According to r²SCAN, Ni2AuSn in Pm-3m, no. 221 has a calculated band gap Eg of 0.00 eV.
At the PBE level, LuFe2 in Fd-3m, no. 227 (remark: doubtful: it includes the strain energy of another functional's geometry) shows an E_f of -0.12 eV per atom.
According to PBE+D3(BJ), BaCd2Se3 in Cmmm, no. 65 (at 2 GPa) has a calculated band gap Eg of 0.00 eV.
According to r²SCAN, HfTi2VO8 in Pmmm, no. 47 has a largest atomic spin magnetic moment of 1.023 Bohr magnetons.
At the r²SCAN level, rutile FeF2 in P4_2/mnm, no. 136 shows a net magnetization of 0.00 μB per atom. In experiments on FeF2 (amorphous), the saturation moment per atom is 1.3 μB (film, approximate; saturated at high field, below 21 K, magnetization).
According to PET-OMAD-S (machine-learned potential), ordered Si0.5Ge0.5 in P3m1, no. 156 has an E_f of 0.01 eV per atom.
At the PBE level, Ba2SnTiO6 in Fm-3m, no. 225 (+2% biaxial strain in the (001) plane) (remark: doubtful) shows a total (electronic + ionic) dielectric constant of 61.5.
At the HSE06@PBE level, YNbO4 in P-4m2 shows a calculated band gap Eg of 3.80 eV. In experiments on YNbO4 (C2/c), the optical gap is 4.3 eV (luminescence excitation spectrum).
At the PBEsol level, Mg2Zn3O5 in Cm shows a shortest O–X distance (X in the first shell) of 1.964 Å and a distance from oxygen to the furthest atom in its first coordination sphere of 1.989 Å.
At the r²SCAN level, W2TiMoO8 in Cm, no. 8 shows a density of states within about 0.4 eV of the Fermi energy of 0.281 states/eV per atom.
According to LDA, Heusler Rh2CuSn in Fm-3m, no. 225 (+3.6% biaxial strain in the (001) plane) has a density of states within about 0.2 eV of the Fermi energy of 0.353 states/eV per atom, a ⟨vF⟩ of 5.722 10⁵ m/s, a strain energy of 22.64 meV/atom and a direction-averaged in-plane stress σip (positive for tension) of 7.504 GPa.
At the PET-MAD-S 1.6 (machine-learned potential) level, ordered Ge0.7Si0.3 in R3m, no. 160 shows an E_f of 0.01 eV per atom.
At the PBEsol level, Rb2KTaO8 in I-42m (remark: doubtful) shows a hole effective mass mh* harmonically averaged over directions of 3.882 m_e.
According to PBE, CuIn2 in P-3m1, no. 164 has a density of states within about 0.2 eV of the Fermi energy of 0.352 states/eV per atom and a ⟨vF⟩ of 10.76 10⁵ m/s.
According to SevenNet-l3i5 (machine-learned potential), ordered Ba0.5Sr0.5Zr0.5Ti0.5O3 in Pmm2, no. 25 has a G_VRH of 71.69 GPa, a Hill-averaged Young's modulus of 181.6 GPa, a Poisson's ratio (Voigt–Reuss–Hill average) of 0.267, a longitudinal wave velocity of the polycrystalline aggregate of 6.445 km/s, an aggregate shear-wave velocity VS of 3.635 km/s and a θD from elastic constants of 498.6 K.
At the RPBE level, Ni6Al7In2 in R3, no. 146 (+2.4% uniaxial strain along [1-100], other dimensions held) shows a density of states within about 0.4 eV of the Fermi energy of 0.309 states/eV per atom.